Crystal & Case & Theory & Remark & Conductivity effective mass along c for the undoped host with rigid bands at the same hole concentration [m_e] & Rigid-band in-plane (⊥ c) optical effective mass of the undoped host at the same hole density [m_e] \\
\hline
As-substituted γ-InSe (R3m, 6.25% As on the Se site, 1.1×10²¹ cm⁻³) & bulk vdW solid, neutral dopant array, 3-fold In-coordinated site in the lower half of the layer (z), undoped-host lattice parameters from r2SCAN+rVV10, site point group 3m, SOC off & r2SCAN on r2SCAN+rVV10 geometries & the same calculation in HSE06 missed its lab check; another form is close in energy, and other methods may prefer it & 0.333 & 1.35 \\